Calculated properties

When ordered Ga0.5Al0.5N [#123] is calculated with GW (G₀W₀@PBE), the theoretical band gap is 1.9 eV. When GaAl3O6 [R3] (+3% uniaxial strain along [0001], other dimensions held) is calculated with PBE+D3(BJ), the mean electron mass is 0.36 m_e. We ran GGA-PBEsol on ordered Ga0.8In0.2N [#166] (+1% (0001) biaxial strain) and found that its mean electron mass is 0.22 m_e. When ScInAl2N4 [#82] (-3% (001) biaxial strain) is calculated with GGA-PBEsol, the volume is 12 Å³/atom.